Relaxed structures from a DFT study of a neutral O atom on As's site in clean GaAs(111)A-2×2

They can include metastable forms and reference structures, such as a clean host or a free molecule. Learned potentials proposed many of the starting structures, and made any amorphous part.

A slab (As59Ga57H9O, net moment 1 μB), relaxed in r2SCAN+rVV10 with the first 33 atoms held:
126
Lattice="13.834 0 0 6.917 11.9806 0 0 0 27.5" pbc="T T F"
H 11.528 0 6
H 1.153 1.997 6
H 8.07 1.997 6
H 4.611 3.994 6
H 8.07 5.99 6
H 14.987 5.99 6
H 11.528 7.987 6
H 8.07 9.984 6
H 14.987 9.984 6
As 4.611 0 7.53
As 11.528 0 7.53
As 1.153 1.997 7.53
As 8.07 1.997 7.53
As 4.611 3.994 7.53
As 11.528 3.994 7.53
As 8.07 5.99 7.53
As 14.987 5.99 7.53
As 4.611 7.987 7.53
As 11.528 7.987 7.53
As 8.07 9.984 7.53
As 14.987 9.984 7.53
Ga 0 0 8.345
Ga 6.917 0 8.345
Ga 3.458 1.997 8.345
Ga 10.375 1.997 8.345
Ga 6.917 3.994 8.345
Ga 13.834 3.994 8.345
Ga 3.459 5.99 8.345
Ga 10.376 5.99 8.345
Ga 6.917 7.987 8.345
Ga 13.834 7.987 8.345
Ga 10.376 9.984 8.345
Ga 17.293 9.984 8.345
As 6.971 0.008 10.784
As 13.827 0.001 10.766
As 3.431 2.041 10.784
As 10.324 1.996 10.828
As 6.949 3.994 10.801
As 13.874 3.994 10.784
As 17.265 5.946 10.784
As 10.324 5.992 10.827
As 6.971 7.98 10.784
As 13.827 7.988 10.766
As 10.35 9.94 10.784
As 17.268 10.028 10.784
Ga 2.324 0 11.554
Ga 5.752 1.991 11.552
Ga 12.654 2.013 11.554
Ga 5.752 5.997 11.552
Ga 12.655 5.975 11.554
Ga 16.158 7.987 11.554
Ga 5.756 9.957 11.551
Ga 12.673 10.011 11.551
Ga 9.234 0.005 11.684
Ga 16.131 3.993 11.681
Ga 9.234 7.981 11.683
Ga 9.234 3.994 11.823
As 2.307 -0.001 14.002
As 5.837 2.043 13.996
As 12.605 2.035 13.999
O 9.218 3.996 13.987
As 5.837 5.945 13.996
As 12.605 5.952 13.999
As 16.139 7.988 14.002
As 5.769 9.972 14.001
As 12.686 9.996 14.001
As 9.226 0.089 14.089
As 16.128 3.994 14.091
As 9.226 7.898 14.089
Ga 8.208 2.261 14.726
Ga 11.245 3.994 14.73
Ga 8.208 5.727 14.726
Ga 4.644 0.034 14.825
Ga 14.936 1.995 14.826
Ga 4.622 3.993 14.822
Ga 14.936 5.992 14.826
Ga 4.643 7.952 14.825
Ga 11.543 7.991 14.823
Ga 8.076 9.949 14.826
Ga 14.993 10.019 14.826
Ga 18.46 11.976 14.823
As 8.096 2.043 17.191
As 11.467 3.993 17.205
As 8.096 5.943 17.191
As 4.609 0.012 17.268
As 11.527 0.002 17.265
As 14.977 1.993 17.26
As 4.615 3.993 17.264
As 14.977 5.994 17.26
As 4.609 7.975 17.268
As 11.527 7.984 17.264
As 8.078 9.976 17.261
As 14.994 9.992 17.261
Ga 6.939 0.031 18.064
Ga 3.448 2.014 18.124
Ga 10.362 1.994 18.123
Ga 6.927 3.993 18.068
Ga 13.802 3.993 18.058
Ga 3.447 5.971 18.124
Ga 10.363 5.992 18.123
Ga 6.939 7.955 18.063
Ga 13.832 7.995 18.066
Ga 10.38 9.975 18.122
Ga 17.297 9.991 18.123
Ga 6.915 11.972 18.065
As 14.1 3.995 20.547
As 7.223 0.024 20.556
As 10.225 1.746 20.607
Ga 5.679 1.846 20.644
Ga 12.586 2.144 20.643
As 3.317 2.247 20.611
As 6.921 3.996 20.562
As 3.315 5.739 20.611
Ga 12.588 5.844 20.644
Ga 5.677 6.143 20.643
As 10.228 6.24 20.607
As 7.223 7.966 20.555
As 13.839 7.995 20.564
As 10.25 9.744 20.609
Ga 5.695 9.813 20.638
Ga 12.611 10.156 20.639
As 17.17 10.223 20.609
As 6.922 11.976 20.564
Ga 2.491 0.001 20.658
Ga 9.406 3.993 20.658
Ga 16.325 7.984 20.658

A slab (As59Ga57H9O, net moment 1 μB), relaxed in r2SCAN+rVV10 with the first 33 atoms held:
126
Lattice="13.834 0 0 6.917 11.9806 0 0 0 27.5" pbc="T T F"
H 11.528 0 6
H 1.153 1.997 6
H 8.07 1.997 6
H 4.611 3.994 6
H 8.07 5.99 6
H 14.987 5.99 6
H 11.528 7.987 6
H 8.07 9.984 6
H 14.987 9.984 6
As 4.611 0 7.53
As 11.528 0 7.53
As 1.153 1.997 7.53
As 8.07 1.997 7.53
As 4.611 3.994 7.53
As 11.528 3.994 7.53
As 8.07 5.99 7.53
As 14.987 5.99 7.53
As 4.611 7.987 7.53
As 11.528 7.987 7.53
As 8.07 9.984 7.53
As 14.987 9.984 7.53
Ga 0 0 8.345
Ga 6.917 0 8.345
Ga 3.458 1.997 8.345
Ga 10.375 1.997 8.345
Ga 6.917 3.994 8.345
Ga 13.834 3.994 8.345
Ga 3.459 5.99 8.345
Ga 10.376 5.99 8.345
Ga 6.917 7.987 8.345
Ga 13.834 7.987 8.345
Ga 10.376 9.984 8.345
Ga 17.293 9.984 8.345
As 6.982 0.008 10.783
As 13.825 0.006 10.766
As 3.422 2.036 10.78
As 6.895 3.994 10.774
As 13.884 3.994 10.784
As 17.255 5.951 10.78
As 6.982 7.98 10.783
As 13.825 7.983 10.766
As 10.36 9.94 10.782
As 17.277 10.028 10.782
As 10.318 2.02 10.851
As 10.318 5.967 10.851
Ga 5.737 1.977 11.541
Ga 5.737 6.011 11.541
Ga 5.768 9.957 11.549
Ga 12.684 10.011 11.549
Ga 12.663 2.024 11.568
Ga 12.664 5.963 11.568
Ga 16.158 7.993 11.552
Ga 9.241 11.974 11.552
Ga 9.251 0.009 11.677
Ga 2.305 3.993 11.687
Ga 9.25 7.978 11.677
Ga 9.13 3.993 11.82
O 8.708 3.993 13.772
As 5.809 2.022 13.982
As 12.729 2.006 14.011
As 5.81 5.966 13.982
As 12.73 5.982 14.011
As 16.194 8.026 14
As 5.813 9.984 13.998
As 12.73 9.985 13.998
As 9.278 11.942 14
As 9.267 0.133 14.079
As 2.327 3.994 14.096
As 9.266 7.854 14.079
Ga 8.16 2.292 14.656
Ga 8.16 5.695 14.656
Ga 4.677 0.005 14.823
Ga 11.592 0.013 14.825
Ga 1.196 1.962 14.843
Ga 4.644 3.994 14.82
Ga 11.543 3.994 14.845
Ga 15.031 6.025 14.843
Ga 4.677 7.983 14.822
Ga 11.592 7.974 14.825
Ga 8.123 9.919 14.821
Ga 15.04 10.049 14.821
As 8.178 2.075 17.141
As 8.179 5.912 17.141
As 4.684 0.009 17.262
As 11.595 0.004 17.264
As 1.225 1.989 17.281
As 4.678 3.994 17.262
As 11.63 3.994 17.293
As 15.059 5.998 17.281
As 4.684 7.979 17.262
As 11.595 7.983 17.263
As 8.15 9.973 17.254
As 15.066 9.995 17.253
Ga 7.025 0.053 18.026
Ga 7.025 7.934 18.025
Ga 3.528 2.006 18.13
Ga 10.444 2.005 18.111
Ga 6.993 3.994 18.057
Ga 3.528 5.98 18.13
Ga 10.444 5.981 18.111
Ga 13.902 8 18.066
Ga 10.452 9.974 18.121
Ga 17.369 9.993 18.121
Ga 6.985 11.968 18.067
Ga 13.939 3.993 18.157
As 7.306 0.034 20.517
As 6.996 3.996 20.548
As 7.306 7.957 20.517
As 10.298 1.747 20.594
Ga 5.758 1.848 20.633
As 3.397 2.244 20.617
Ga 9.48 3.994 20.649
As 14.195 3.995 20.65
As 3.395 5.743 20.617
Ga 5.756 6.141 20.632
As 10.3 6.241 20.594
As 13.913 7.999 20.564
As 10.33 9.746 20.608
Ga 5.776 9.805 20.616
Ga 12.692 10.164 20.615
As 17.25 10.222 20.607
As 6.996 11.974 20.565
Ga 2.565 0.001 20.658
Ga 12.663 2.148 20.66
Ga 12.665 5.841 20.661
Ga 16.399 7.986 20.658

A slab (As59Ga57H9O, net moment 1 μB), relaxed in r2SCAN+rVV10 with the first 33 atoms held:
126
Lattice="13.834 0 0 6.917 11.9806 0 0 0 27.5" pbc="T T F"
H 11.528 0 6
H 1.153 1.997 6
H 8.07 1.997 6
H 4.611 3.994 6
H 8.07 5.99 6
H 14.987 5.99 6
H 11.528 7.987 6
H 8.07 9.984 6
H 14.987 9.984 6
As 4.611 0 7.53
As 11.528 0 7.53
As 1.153 1.997 7.53
As 8.07 1.997 7.53
As 4.611 3.994 7.53
As 11.528 3.994 7.53
As 8.07 5.99 7.53
As 14.987 5.99 7.53
As 4.611 7.987 7.53
As 11.528 7.987 7.53
As 8.07 9.984 7.53
As 14.987 9.984 7.53
Ga 0 0 8.345
Ga 6.917 0 8.345
Ga 3.458 1.997 8.345
Ga 10.375 1.997 8.345
Ga 6.917 3.994 8.345
Ga 13.834 3.994 8.345
Ga 3.459 5.99 8.345
Ga 10.376 5.99 8.345
Ga 6.917 7.987 8.345
Ga 13.834 7.987 8.345
Ga 10.376 9.984 8.345
Ga 17.293 9.984 8.345
As 7.011 0.001 10.822
As 13.824 0.001 10.765
As 10.328 1.916 10.821
As 3.434 2.037 10.781
As 6.921 3.986 10.765
As 13.881 3.995 10.781
As 3.435 5.949 10.781
As 10.353 6.032 10.781
As 6.964 7.987 10.781
As 13.838 7.996 10.765
As 10.351 9.944 10.781
As 17.246 10.065 10.822
Ga 2.318 0 11.549
Ga 12.656 2.023 11.55
Ga 9.257 3.985 11.55
Ga 5.757 6.002 11.548
Ga 12.675 5.98 11.548
Ga 19.573 9.959 11.55
Ga 5.755 1.963 11.55
Ga 16.174 7.996 11.55
Ga 12.671 10.018 11.55
Ga 2.306 3.993 11.679
Ga 9.223 7.987 11.679
Ga 9.223 0.001 11.939
As 2.295 0 13.996
O 9.225 0.004 14.032
As 5.832 1.95 13.993
As 12.607 1.961 13.992
As 9.229 3.912 13.992
As 5.769 5.981 13.995
As 12.686 6 13.996
As 16.146 8.068 13.993
As 12.748 10.03 13.992
As 19.523 10.019 13.992
As 2.305 3.993 14.085
As 9.223 7.988 14.085
Ga 11.251 0 14.711
Ga 8.208 1.759 14.712
Ga 15.125 10.222 14.712
Ga 4.608 -0.001 14.819
Ga 14.936 1.976 14.818
Ga 4.654 3.96 14.819
Ga 11.531 3.997 14.819
Ga 8.077 5.937 14.816
Ga 14.994 6.044 14.817
Ga 4.614 7.983 14.819
Ga 11.571 8.02 14.819
Ga 8.018 10.005 14.817
As 11.466 0 17.178
As 8.101 1.943 17.179
As 15.018 10.037 17.179
As 4.614 0 17.268
As 14.976 2.001 17.252
As 4.613 3.983 17.252
As 11.526 3.991 17.267
As 8.078 5.983 17.251
As 14.995 5.997 17.252
As 11.529 7.998 17.252
As 18.444 7.99 17.268
As 8.059 9.979 17.252
Ga 13.793 0 17.995
Ga 6.937 3.958 17.994
Ga 13.854 8.022 17.995
Ga 6.938 0 18.114
Ga 3.447 1.998 18.113
Ga 10.366 1.978 18.115
Ga 13.841 4.002 18.114
Ga 3.462 5.98 18.114
Ga 10.378 6 18.114
Ga 6.924 7.978 18.115
Ga 10.364 9.982 18.113
Ga 17.283 10.001 18.115
As 13.814 0.002 20.499
As 6.926 3.978 20.498
As 13.843 8.006 20.5
Ga 2.471 -0.001 20.636
As 7.206 0.001 20.599
As 10.229 1.747 20.598
Ga 5.673 1.836 20.64
As 3.312 2.241 20.598
Ga 12.587 2.158 20.64
Ga 9.407 3.993 20.64
As 14.12 3.999 20.6
As 3.318 5.74 20.601
Ga 12.6 5.848 20.636
Ga 5.681 6.134 20.635
As 10.237 6.239 20.599
As 7.203 7.983 20.601
Ga 16.325 7.987 20.642
As 10.226 9.739 20.6
Ga 5.673 9.825 20.641
Ga 12.588 10.144 20.64
As 17.149 10.233 20.598

A slab (As59Ga57H9O, net moment 1 μB), relaxed in r2SCAN+rVV10 with the first 33 atoms held:
126
Lattice="13.834 0 0 6.917 11.9806 0 0 0 27.5" pbc="T T F"
H 11.528 0 6
H 1.153 1.997 6
H 8.07 1.997 6
H 4.611 3.994 6
H 8.07 5.99 6
H 14.987 5.99 6
H 11.528 7.987 6
H 8.07 9.984 6
H 14.987 9.984 6
As 4.611 0 7.53
As 11.528 0 7.53
As 1.153 1.997 7.53
As 8.07 1.997 7.53
As 4.611 3.994 7.53
As 11.528 3.994 7.53
As 8.07 5.99 7.53
As 14.987 5.99 7.53
As 4.611 7.987 7.53
As 11.528 7.987 7.53
As 8.07 9.984 7.53
As 14.987 9.984 7.53
Ga 0 0 8.345
Ga 6.917 0 8.345
Ga 3.458 1.997 8.345
Ga 10.375 1.997 8.345
Ga 6.917 3.994 8.345
Ga 13.834 3.994 8.345
Ga 3.459 5.99 8.345
Ga 10.376 5.99 8.345
Ga 6.917 7.987 8.345
Ga 13.834 7.987 8.345
Ga 10.376 9.984 8.345
Ga 17.293 9.984 8.345
As 7.026 0.011 10.843
As 13.818 0.01 10.765
As 10.311 1.908 10.843
As 3.435 2.041 10.779
As 6.915 3.996 10.764
As 13.873 4.001 10.781
As 3.433 5.941 10.778
As 10.349 6.033 10.779
As 6.972 7.984 10.778
As 13.833 8.006 10.765
As 10.349 9.954 10.781
As 17.265 10.032 10.794
Ga 2.312 0.01 11.547
Ga 12.642 2.032 11.547
Ga 12.669 5.99 11.547
Ga 16.172 7.982 11.538
Ga 5.752 9.954 11.538
Ga 12.67 10.035 11.547
Ga 5.754 1.98 11.562
Ga 9.243 3.994 11.562
Ga 5.753 6.01 11.554
Ga 16.131 3.993 11.677
Ga 9.228 7.994 11.677
Ga 16.181 11.909 11.938
O 16.406 11.518 13.867
As 2.285 0.042 13.994
As 5.744 2.046 14.002
As 12.542 1.963 13.987
As 9.19 4.036 14.002
As 5.755 6.006 14.002
As 12.655 6.029 13.994
As 16.147 8.026 13.979
As 19.561 9.997 13.979
As 12.78 10.088 13.987
As 16.074 4.017 14.083
As 9.235 8.056 14.083
Ga 15.19 10.178 14.67
Ga 18.176 11.902 14.67
Ga 4.603 0.05 14.816
Ga 8.077 1.985 14.775
Ga 14.883 1.995 14.813
Ga 4.576 4.023 14.834
Ga 11.489 4.026 14.816
Ga 8.062 6.036 14.834
Ga 14.95 6.054 14.818
Ga 18.441 7.995 14.821
Ga 11.582 8.076 14.813
Ga 8.033 10.048 14.818
As 11.407 0.047 17.144
As 15.007 10.113 17.144
As 8.03 2.066 17.228
As 14.94 2.055 17.244
As 14.96 6.054 17.249
As 11.501 8.057 17.244
As 8.028 10.039 17.249
As 4.585 0.054 17.262
As 4.57 4.047 17.27
As 11.495 4.043 17.262
As 8.044 6.053 17.27
As 18.416 8.038 17.272
Ga 13.741 0.058 17.964
Ga 13.83 8.097 17.963
Ga 6.909 0.073 18.096
Ga 10.316 2.04 18.096
Ga 3.413 2.05 18.11
Ga 6.881 4.056 18.063
Ga 13.807 4.058 18.111
Ga 17.254 6.04 18.128
Ga 10.352 6.057 18.11
Ga 6.894 8.045 18.128
Ga 10.333 10.04 18.111
Ga 17.254 10.05 18.113
As 13.768 0.067 20.466
As 13.809 8.077 20.466
Ga 2.426 0.058 20.617
As 7.173 0.065 20.582
As 10.191 1.807 20.582
Ga 5.639 1.904 20.643
Ga 12.546 2.223 20.628
As 3.274 2.297 20.594
As 6.878 4.061 20.569
Ga 9.366 4.055 20.643
As 14.085 4.06 20.594
As 17.109 5.809 20.614
Ga 12.571 5.915 20.618
As 10.208 6.3 20.594
As 7.166 8.055 20.614
Ga 16.284 8.055 20.64
As 10.192 9.799 20.594
Ga 19.467 9.893 20.64
Ga 12.553 10.214 20.628
As 17.11 10.299 20.591
Ga 5.637 6.21 20.672
